| Formula | Symmetry | Method | Calculated band gap [eV] |
|---|---|---|---|
| SrY$_{4}$Se$_{5}$ | #166 | r2SCAN+rVV10 | 0.00 |
| LiTlHgF6 | P-31c | r2SCAN | 2.21 |
| GaGe2Si | I-42d | r2SCAN | 0.00 |
| Na$_{2}$Cr$_{2}$VSe$_{6}$ | #12 | HSE06 | 0.00 |